Calculated properties

crystal & symmetry & case & method & remark & result \\
\hline
InPS2Se2 & C2 & - & PET-OMAD-S+D3(BJ) (machine-learned potential) & - & lowest optical phonon frequency at Γ (imaginary shown as negative) 53.47 cm-1; κl,avg (300 K) 1.286 W m-1 K-1; lattice thermal conductivity (κxx + κyy + κzz)/3 at room temperature with one isotope per element 1.300 W m-1 K-1 \\
hexagonal LiO & P63/mmc & - & PET-OMAD-S+D3(BJ) (machine-learned potential) & - & κl,avg (300 K) 8.155 W m-1 K-1; 300 K lattice thermal conductivity (LTC) transverse to the c axis 8.715 W m-1 K-1; c-axis component of the lattice thermal conductivity tensor at room temperature 7.035 W m-1 K-1; lattice thermal conductivity (κxx + κyy + κzz)/3 at room temperature with one isotope per element 8.248 W m-1 K-1 \\
Ga3PO7 & R3m & - & r2SCAN meta-GGA & doubtful & 300 K lattice thermal conductivity (LTC) transverse to the c axis 7.736 W m-1 K-1; c-axis component of the lattice thermal conductivity tensor at room temperature 7.138 W m-1 K-1; lattice thermal conductivity (κxx + κyy + κzz)/3 at room temperature with one isotope per element 7.568 W m-1 K-1 \\
Ba3SrGe2Te8 & Pm & - & r2SCAN meta-GGA & - & density 5.176 g/cm3; mean NN distance 2.840 Å; a 7.730 Å; b 7.693 Å; c 9.438 Å; interaxial angle β in the conventional cell 107.8 ° \\
ZnGePAs & Cc & - & PET-OMat-S (machine-learned potential) & - & volume per atom 22 A^3/atom \\
Li2Ta2SeS3 & P3m1 & - & AM05 & - & electron effective mass m* 0.48 m₀ \\
Sr4SbAs & P4/mmm & - & HSE06 hybrid DFT & - & formation energy per atom -0.9 eV per atom \\
Cr8Al3B & P422 & - & DFT-LDA & - & density of states within about 0.4 eV of the Fermi energy 0.931 states/eV per atom \\
Cd3As2O8 & P-1 & - & DFT (PBEsol) & - & electron effective mass m* 0.29 m₀ \\
Ni2AuCu & P4/mmm & - & DFT (PBEsol) & - & speed of sound (longitudinal, polycrystalline) 4.776 km s⁻¹; isotropic aggregate VS 2.335 km s⁻¹; Debye temperature from elastic constants 338.7 K \\
ZrIrCuIn & F-43m & - & HSE06 hybrid DFT & - & computed band gap 0.0 eV \\
CsCl-type ruthenium monosilicide & Pm-3m & +3.38% [110]/[001] shear strain & DFT (PBEsol) & - & density of states within about 0.2 eV of the Fermi energy 0.108 states/eV per atom; E_strain 3.921 meV per atom; shearing stress 3.066 GPa \\
hexagonal barium bromide & - & -1.5% strain applied along the [1-100] axis & TM & - & computed band gap 3.8 eV \\
MgTiGa2 & P4/mmm & - & PET-OMAD-S (machine-learned potential) & - & volume per atom 16 A^3/atom \\
sodium zinc arsenate (NaZnAsO4) & I-4 & - & DFT (PBEsol) & - & computed direct gap Eg,dir 3.207 eV \\
CaPt3Al2 & P6/mmm & - & HSE06 hybrid DFT & - & volume per atom 18 A^3/atom \\
SrMgO2 & P4/nmm & - & HSE06 hybrid DFT & - & computed direct gap Eg,dir 5.012 eV \\
BaS2O6 & R3 & - & SevenNet-0+D3(BJ) (machine-learned potential) & - & polycrystalline shear modulus in the Voigt-Reuss-Hill approximation 4.00 GPa; Young's modulus (Voigt–Reuss–Hill average) 10.63 GPa; second-order elastic constant C11 23.38 GPa; second-order elastic constant C12 16.65 GPa; second-order elastic constant C13 1.62 GPa; second-order elastic constant C33 15.03 GPa \\
KLi2Sb & Fm-3m & - & DFT (PBEsol) & - & lowest optical phonon frequency at Γ (imaginary shown as negative) 123.5 cm-1; ⟨ε∞⟩ 8.279; orientationally averaged refractive index in the long-wavelength limit 2.877; birefringence (ne − no) 0.000 \\
InAl2NAs2 & Cm & - & r2SCAN+SOC & - & computed band gap 0.0 eV \\
MgSc2GeN4 & I-42m & same cell size and shape as MgSc2SiN4 & r2SCAN+D3(BJ) & without LO-TO splitting & maximum zone-center phonon frequency (no LO-TO splitting) 744 cm-1 \\
Zr3PtCu2Zn3 & P-62m & - & PET-OMat-S (machine-learned potential) & doubtful: it relaxed to a cell whose proportions differ from the given one's by over 8% & second-order elastic constant C44 70.34 GPa; Poisson's ratio νH in the Hill approximation 0.348; speed of sound (longitudinal, polycrystalline) 4.615 km s⁻¹; isotropic aggregate VS 2.228 km s⁻¹; Debye temperature from elastic constants 290.8 K \\
Mn2SiSe4 & Cmmm & - & AM05 & doubtful: it includes the strain energy of another functional's geometry & formation energy per atom -0.3 eV per atom \\
RbGaCl3 & C2/m & - & PET-OMat-S (machine-learned potential) & - & volume per atom 35 A^3/atom \\